Computed values

crystal, symmetry, method, magnetic moment [μB per atom]
Al₃BaSn, "I4mm, no. 107", PBEsol, 0.00
LuS₂Sc, "P-3m1, no. 164", r²SCAN, 0.00